First-principles data

With r2SCAN+rVV10, we obtain for CsSb (I41/a) an electric field gradient Vzz at the Sb site of -44.87 10²¹ V/m², an antimony quadrupole asymmetry parameter of 0.46 and a position of the highest-frequency Sb-121 NQR line of 170.27 MHz.

With r2SCAN+rVV10, we obtain for CsBiSb (C2/m) an electric field gradient Vzz at the Sb site of -48.96 10²¹ V/m², an antimony quadrupole asymmetry parameter of 0.16 and a position of the highest-frequency Sb-121 NQR line of 191.8 MHz.